First-principles data

Hf₄CN (space group Cmmm) / LDA / calculated band gap Eg 0.0 eV
Ta₇Mo (space group P-1) / r2SCAN / density of states within about 0.4 eV of the Fermi energy 1.155 states/eV per atom